- a free-standing (001) film of 6 cation layers cut from polar orthorhombic (Pca21) ZrO2, polar axis c, with 1 H2O taken up on each face per 27 Å² cell, faces named by its polarization as cut: PBEsol on r2SCAN+rVV10 geometries (remark: the same calculation in r2SCAN+rVV10 missed its lab check; the film left that phase as it relaxed, and what it became depends on the search; rough, as the bare film leaves this phase) integral adsorption energy per H2O, starting from the uncovered film (negative for exothermic uptake) -1.895 eV
- a free-standing (011) film of 8 cation layers cut from polar orthorhombic (Pca21) HfO2, polar axis c, with 1 × (O replaced by 2 Cl) on each face per 37 Å² cell: PBEsol on r2SCAN+rVV10 geometries (remark: not checked against measurements; includes the effect of the field from its faces' net charge; it may have no barrier to the lower form; rough, as the bare film leaves this phase; only metastable) ΔE per O → 2 Cl exchange vs. the bare slab (HCl in, H2O out, negative if favorable) -1.300 eV
- slab model of the orthorhombic Pca21 Hf0.5Zr0.5O2 (101) surface (free-standing, 8 cation layers), polar axis c, Hf and Zr in alternate planes, in-plane lattice relaxed, with areas as cut, with 1 × (OH⁻ added on the positive face and H⁺ added on the negative face) per 37 Å² cell: PBEsol on r2SCAN+rVV10 geometries (remark: not checked against measurements; rough, as the bare film leaves this phase) H2O uptake energy of the bare film, normalised to the number of charge pairs placed on its faces (negative if favourable) 0.052 eV